| compound | symmetry | functional | result |
|---|---|---|---|
| Mg5AgS6 | C2/m | r2SCAN | C11 129 GPa; C12 51.1 GPa; C13 41.8 GPa; C22 142 GPa; C23 55.7 GPa; C33 136 GPa |
| SiP2Se6 | R3 | r2SCAN+rVV10 | C11 88.0 GPa; C12 23.9 GPa; C13 1.2 GPa; C33 33.6 GPa; C44 6.9 GPa; C14 -0.7 GPa |
| Rh2MgSr2 | Immm | r2SCAN | C44 19.5 GPa; C55 28.6 GPa; C66 31.4 GPa |
| ZnCrY2C | P4/mmm | r2SCAN | C11 200 GPa; C12 21.7 GPa; C13 37.1 GPa; C33 246 GPa; C44 58.9 GPa; C66 41.7 GPa |
| CaMgPd5P2 | P4/mmm | r2SCAN | C11 196 GPa; C12 86.6 GPa; C13 116 GPa; C33 202 GPa; C44 77.9 GPa; C66 55.1 GPa |
| Pd5YCaSi2 | P4/mmm | r2SCAN | C11 159 GPa; C12 92.5 GPa; C13 104 GPa; C33 170 GPa; C44 65.5 GPa; C66 47.3 GPa |
| Ni2BaP2 | I4/mmm | r2SCAN | C11 164 GPa; C12 15.8 GPa; C13 63.3 GPa; C33 113 GPa; C44 45.6 GPa; C66 27.6 GPa |
| Nb3BrCl7 | Cm | r2SCAN+rVV10 | C44 5.4 GPa; C55 7.3 GPa; C66 40.2 GPa; C15 -2.3 GPa; C25 2.2 GPa; C35 -1.2 GPa |
| Ga2PdTb | Cmcm | r2SCAN | C11 187 GPa; C12 69.4 GPa; C13 94.8 GPa; C22 182 GPa; C23 61.9 GPa; C33 153 GPa |
| Pt3Pd2V | P21/m | r2SCAN | C44 117 GPa; C55 65.6 GPa; C66 126 GPa; C15 2.7 GPa; C25 6.6 GPa; C35 3.2 GPa |
| MgIrPdZn | F-43m | r2SCAN | C11 219 GPa; C12 134 GPa; C44 99.0 GPa |
| Sc3NS2 | P-3m1 | r2SCAN | C11 240 GPa; C12 70.0 GPa; C13 82.0 GPa; C33 219 GPa; C44 103 GPa; C14 17.9 GPa |
| Zr3Co2Ga4 | P-6 | r2SCAN | C11 223 GPa; C12 84.1 GPa; C13 112 GPa; C33 184 GPa; C44 102 GPa |
| CuCo3La2As4 | P-4m2 | r2SCAN | C11 199 GPa; C12 62.6 GPa; C13 80.0 GPa; C33 196 GPa; C44 81.9 GPa; C66 53.0 GPa |
| Pd8CrMo2 | C2/m | r2SCAN | C46 0.1 GPa |
| BaP2TeO8 | C2/m | r2SCAN | C44 36.2 GPa; C55 31.6 GPa; C66 23.9 GPa; C15 -10.1 GPa; C25 -14.0 GPa; C35 -14.0 GPa |